{"formula": "orthorhombic CsK2Fe3F12", "sg": "#51", "xc": "r2SCAN+U", "net magnetization [μB/atom]": 0.00}
{"formula": "CePd2Al5", "sg": "Immm", "xc": "r²SCAN", "net magnetization [μB/atom]": 0.00}
{"formula": "monoclinic NaTlCl4", "sg": "#14", "xc": "r²SCAN", "net magnetization [μB/atom]": 0.00}
{"formula": "tetragonal CoPa2O6", "sg": "#142", "xc": "r2SCAN+U", "net magnetization [μB/atom]": 0.00}